When an N atom (bonded to 2 C and Si, and to Co of the surface; one of 2 alike) of intact adsorbed SiMe2(NMe2)2 on bare Co(0001) (coverage 1.19 per nm²) is calculated with RPBE ΔSCF on r2SCAN+rVV10 geometries (remark: not checked against measurements; the hole is probably overscreened in this small cell), the EB(N 1s) + Φ(adsorbate-free surface) − EB(N 1s, N bonded to 2 C and Si in SiMe2(NMe2)2 gas) is 0.70 eV.
When the N–Bi complex (N_Si–Bi_Si) in c-silicon (charge 0, atom: N with 3 Si at 1.84 Å, part of the defect) is calculated with PBEsol ΔSCF on r2SCAN geometries (remark: such values missed their lab check; one k-point can split like atoms by about 0.3 eV), the N 1s binding energy minus that of nitrogen substituting for silicon in charge state -1 is 0.37 eV.
We ran r2SCAN ΔSCF on r2SCAN+rVV10 geometries on an N atom (in C2H6N; bonded to 2 C, and to 2 Zn of the surface; one of 2 alike) of the adsorbed product of the step Hf(NMe2)3* → Hf(NMe2)2* + NMe2* (earlier: Hf(NMe2)4 dissociates at its bond to NMe2) on wurtzite (B4) ZnO with a bare (10-10) surface (coverage = 0.75/nm2) (remark: not checked against measurements; the product may have lower forms) and found that its shift of the nitrogen 1s binding energy from that of nitrogen bonded to 2 C and one Hf in tetrakis(dimethylamino)hafnium vapour is 0.60 eV, its ΔBE_initial(N 1s) relative to N bound to 2 C and Hf in gas-phase TDMAHf is 1.83 eV and its screening component of ΔEB(N 1s) vs. N bound to 2 C and Hf in TDMAH vapor is -1.23 eV.
We ran r2SCAN ΔSCF on r2SCAN+rVV10 geometries on an N atom (in NH; bonded to H, and to F and 2 Al of the surface) of reacted NH (turned into FHN (with F from the slab, on Al)) on (0001) face of alpha-phase Al2O3, fluorinated to 15.3 bridging F per nm² (coverage = 0.73/nm2) (remark: not checked against measurements; other products may be lower) and found that its N 1s core-level shift with respect to N bound to 3 H atoms in gaseous NH3 is 1.33 eV, its N 1s initial-state shift vs. N bound to 3 H in NH3(g) is 3.21 eV and its final-state contribution to the N 1s core-level shift relative to N bonded to 3 H in gas-phase NH3 is -1.88 eV.